Simulation summary

Br3FRb4 (space group P2/c, No. 13) by HSE -> calculated E_g 5.37 eV
CuSn4V (space group P4/mcc, No. 124) by r²SCAN -> Cu NQCC (absolute value) 7.50 MHz, highest nuclear quadrupole resonance frequency of copper 3.75 MHz, principal component of the electric field gradient at the tin site -15.9 ×10²¹ V/m², EFG asymmetry parameter η at the Sn site 0.45